Formula & System & Theory & Remark & Result \\
\hline
Zr on Hf's site in free-standing monolayer 1T-HfSe2 & - & HSE & such sites, shapes and spins missed their lab check & overall spin moment when the charge is 0 0.0 μ_B; nearest-neighbour Zr–Se distance in charge state 0 2.69 Å; Zr Bader charge, charge state 0 2.09 e \\
an O vacancy near the interface of orthorhombic Hf0.5Zr0.5O2(100) on amorphous SiO2 & 0.3 Å into the orthorhombic Hf0.5Zr0.5O2 from interface 2, at a site bonded to 1 Hf + 1 Si + 1 Zr & HSE & one site in one model & total spin magnetisation in charge state -2 0.00 μ_B; shortest Si-Hf distance across the vacancy in charge state -2 2.68 Å \\
hydrogen at an interstitial site near the junction of monoclinic-phase HfO$_2$(001) and amorphous SiO$_2$ & distance to interface 1 = 0.5 Å, in a-SiO$_2$, CN(O) = 1 at q = +1, CN(Hf) = 2 at q = -1 & HSE & one site in one model; its depth differs with its charge & total spin magnetisation in charge state -1 0.00 μ_B; shortest bond length of the H atom, to Hf, charge state -1 1.964 Å; IAO atomic charge of H for the defect in charge state -1 -0.27 e \\
one Cu interstitial in hydrogenated amorphous silicon carbide, a-SiC:H, at 42% H & q = 0, average of the lowest-energy sites of the cells & r²SCAN & the glass is a bond-switching model & total spin moment of the cell 1 μ_B \\
single W atom adsorbed on a suspended h-BN monolayer & - & HSE & such sites, shapes and spins missed their lab check & overall spin moment when the charge is -1 5 μ_B; nearest-neighbour W–B distance in charge state -1 2.43 Å; W Bader charge, charge state -1 -0.30 e \\
H_i near the SiO$_2$/Si$_{0.75}$Ge$_{0.25}$(110) interface, Si$_{0.75}$Ge$_{0.25}$ coherently strained to Si & distance to interface 2 = 5.2 Å, in a-SiO$_2$, CN(O) = 1 at q = +1, CN(Si) = 1 at q = -1 & HSE & one site in one model & total spin magnetisation in charge state +1 0.00 μ_B; shortest bond length of the H atom, to O, charge state +1 1.029 Å; IAO atomic charge of H for the defect in charge state +1 0.42 e \\
missing O atom with N added, near the boundary of amorphous Al$_2$O$_3$ on amorphous InGaZnO$_4$ & at a depth of 0.4 Å in amorphous Al$_2$O$_3$ from interface 2 & HSE & one site in one model & total spin magnetisation in charge state -1 0.00 μ_B; shortest bond length of the N atom, to Al, charge state -1 1.808 Å; IAO atomic charge of N for the defect in charge state -1 -1.06 e \\
interstitial H near the interface of nitrided SiO2 on 4H-SiC(11-20) & 5.3 Å into the 4H-SiC from interface 2, bonded to 1 C + 1 Si at charge +1, bonded to 4 Si at charge -1 & HSE & one site in one model; its depth differs with its charge & total spin magnetisation in charge state -1 0.00 μ_B; shortest bond length of the H atom, to Si, charge state -1 1.779 Å; IAO atomic charge of H for the defect in charge state -1 -0.31 e \\